DFT results

1. complex of one nitrogen vacancy and 2 hydrogen atoms near the interface of Si3N4 on Si(001), a-Si3N4 side of interface 1, d = 0.3 Å: HISS (remark: one site in one model; the carrier is trapped on other atoms nearby; the defect moves or rebonds away from this site; not checked against measurements) binding energy (positive if bound) relative to 2 free H atoms (Fermi level at mid-gap of Si) 8.13 eV
2. O vacancy with added 2 H near the interface of SiO2 on the polar faces of 4H-SiC (model 3), 0.8 Å deep in amorphous SiO2 measured from interface 1, SiO2 on the (0001) Si face of 4H-SiC: r2SCAN (remark: one site in one model; the carrier is trapped on other atoms nearby; not checked against measurements) binding energy (positive if bound) relative to 2 free H atoms (charge -1 before and after) 5.17 eV
3. O vacancy with added 2 H near the interface of La-doped HfO2/SiO2 on Si(001), interface 2, first SiO2/HfO2 contact, 0.2 Å inside a-HfO2: HISS (remark: one site in one model; includes a wider rearrangement of the stack; a lower structure may be missing; the passivant doesn't stay bonded at the defect; its depth differs with its charge; not checked against measurements) binding energy (positive if bound) relative to 2 free H atoms (Fermi level at the VBM of Si) 5.13 eV
4. missing O atom with 2 H atoms added, near the boundary of amorphous ZrO2 on amorphous Al2O3, a-Al2O3 side of interface 1, d = 0.1 Å: HSE06 (remark: one site in one model; the defect moves or rebonds away from this site; a lower structure may be missing; a nearby site is lower; a lower state of another sort isn't counted; not checked against measurements) binding energy (positive if bound) relative to 2 free H atoms (charge +2 before and after) 3.26 eV